## Rb2CoSe2 (Ibam)
DFT (PBEsol) results
remark: not the ground state
D(EF): 0.834 states/eV per atom
spin polarisation of the electronic states near the Fermi level: -99.86 %
largest single-site spin moment (m_max): 2.146 Bohr magnetons

## CaC2-type SrC2, +3% axial strain along [110] at fixed cross-section
DFT (r2SCAN) results
calculated band gap: 2.11 eV

## InB2N3 (C2/m)
DFT-LDA results
remark: doubtful: it includes the strain energy of another functional's geometry
heat of formation: -0.64 eV atom⁻¹

## CsFeZn3F9 (P-6c2)
PBE+U results
volume per atom: 19.8 Å3/atom

## ordered GaP0.25As0.75 (R3m)
DFT (PBE) results
directional harmonic mean hole mass ⟨1/mh*⟩⁻¹: 0.073 m₀

## VCoB2 (I-4m2), at p = 7.5 GPa
rev-vdW-DF2 results
average DOS within approximately ±0.2 eV of the Fermi level: 0.482 states/eV per atom

## ErY3Cr16P4 (P6/mmm)
DFT (PBE) results
volume per atom: 14.5 Å3/atom

## Ga3As2P (I-4m2)
DFT (r2SCAN) results
Debye temperature (elastic): 378.7 K

## TlScZr2O6 (Amm2)
MACE-MPA-0 (machine-learned potential) results
volume per atom: 21.0 Å3/atom

## B1 ZrN, +1.5% (001) biaxial strain
DFT (PBEsol) results
average DOS within approximately ±0.2 eV of the Fermi level: 0.342 states/eV per atom
⟨vF⟩: 9.888 10⁵ m/s

## AlB3N4 (P-43m)
HSE06@PBE results
calculated band gap: 5.00 eV

## Hf4C3N (Cmmm), -1.5% uniaxial strain parallel to [100]
DFT (PBEsol) results
lattice parameter along the a axis: 6.380 Å
b: 9.173 Å
length of lattice vector c: 3.251 Å
mass per unit volume: 13.33 g/cc
nearest-neighbor distance averaged over all atoms: 2.276 Å
minimum first-shell coordination distance d_min of Hf: 2.272 Å

## AgInPb2 (P-6m2)
MACE-MPA-0 (machine-learned potential) results
volume per atom: 29.5 Å3/atom

## ordered Mg0.25Zn0.75O (P3m1), -3.6% (11-20) biaxial strain
rigid-ion Morse (force field) results
volume per atom: 11.4 Å3/atom

## Hg2STe (P3m1), -1% uniaxial strain along [0001]
DFT (PBEsol) results
lattice parameter along the a axis: 4.395 Å
length of lattice vector c: 7.132 Å
mass per unit volume: 7.805 g/cc
nearest-neighbor distance averaged over all atoms: 2.617 Å
minimum first-shell coordination distance d_min of Te: 2.764 Å
first-shell Te bond distance (max.): 2.806 Å

## Pd3Ni3GeSi2 (P-6)
revTPSS results
volume per atom: 12.6 Å3/atom